DFT results

crystal  space group  case  functional  remark  electron effective mass m* [m0]  measured
KRbCu2C4  P4/mmm  2 + 2 superlattice  GGA-PBEsol  doubtful  0.49  -
3C-carborundum  -  -  GFN1-xTB (tight binding)  -  0.43  electron mass 0.31 m_e (zincblende)
TiGeO4  I4_1/a, no. 88  -  r²SCAN  doubtful  3.21  -
zinc selenogallate  P-42m, no. 111  -  mBJ  -  0.22  -
CaMgSn2O6  C2/m, no. 12  2 + 2 superlattice  HSE  -  0.32  -
Mg2ZrTiO6  R3, no. 146  2 + 2 superlattice  GGA-PBEsol  -  4.00  -
Zn2Cd2SSeTe2  C2, no. 5  1 + 1 superlattice  r²SCAN  -  0.11  -
Cs2SnGeCl2Br4  Cm, no. 8  2 + 2 superlattice  GGA-PBEsol  doubtful: differences from other cells or methods may come from unequal k-meshes, smearings or other settings  0.20  -
CsLuTe2  R-3m  -  r²SCAN+D3(BJ)  -  0.42  -
CaPbTl2Se2Br2  R3m, no. 160  1 + 1 superlattice  LDA  -  0.52  -
NaCuClI  P3m1, no. 156  -  r²SCAN  -  0.26  -
InBiV2O8  I-4, no. 82  1 + 1 superlattice  r²SCAN  -  1.38  -